Computed values

At the r²SCAN on r²SCAN+rVV10 geometries level, one CO molecule in glassy TiSi2O6 (at one cell's bottleneck, in a ring of 1 Ti, 7 Si and 8 O atoms, centred 1.7 Å from the nearest atom of the undisturbed glass, closest contact O to O 2.58 Å) (remark: not checked against measurements; a learned potential made the glass) shows a barrier to permeation (highest point of the easiest path through the glass, relative to the free gas) of 1.13 eV and a barrier to diffusion (highest point of the easiest path through the glass, relative to the lowest site) of 1.46 eV.